{"formula": "α-In2Se3 monolayer (tetrahedral In down) supported on TiS2", "xc": "r²SCAN+rVV10", "rigid work of separation [J/m^2]": 0.244, "interlayer distance [Å]": 3.319, "contact work function [eV]": 5.917, "change in E_vac after adding the 2D layer [eV]": 0.729}
{"formula": "rhombohedral NaYS2(10-11) with a monoclinic SrSiO3(11-1) overlayer", "xc": "r²SCAN+rVV10 with HSE06 band edges", "valence-band offset (SrSiO3 minus NaYS2) [eV]": -1.99, "conduction-band offset (SrSiO3 minus NaYS2) [eV]": 1.29}